First-principles data

formula, symmetry, system, method, remark, result
gas-phase reaction [GaCl2(NH2)]2 → 2 GaCl2(NH2), -, -, a collision-limit estimate on PBE0-D3(BJ), not checked against measurements, "log10 k∞ (s⁻¹), upper bound, 200 °C -4.3; log10 k∞ (s⁻¹), upper bound, 300 °C 0.1; log10 k∞ (s⁻¹), upper bound, 400 °C 3.3"
ZB indium(III) phosphide, -, "migration of the Si_In–V_In pair, path: the lowest for long-range travel, charge -2", PBEsol, -, migration barrier Em 2.61 eV
diamond cubic Si, Fd-3m, "Au on Si's site next to interstitial F, charge -1, spin 1/2, about Cs symmetry, nucleus: Si with 4 Si at 2.34 to 2.37 Å, 5.93 Å from the atom with the most spin, mean of 2 alike", PBEsol on HSE06 geometries, a mean over unlike nuclei or directions; sensitive to the k-mesh; the isotropic part lacks core polarization, ²⁹Si isotropic hf coupling (Axx + Ayy + Azz)/3 -22.4 MHz; anisotropic ²⁹Si hyperfine constant b (A∥ = a + 2b) -2.65 MHz
gas-phase reaction SiHMe(OEt)2 + NH3 → SiMe(NH2)(OEt)2 + H2, -, -, r2SCAN-D4//PBE0-D3(BJ), -, enthalpy change of the reaction at 298 K -65.0 kJ/mol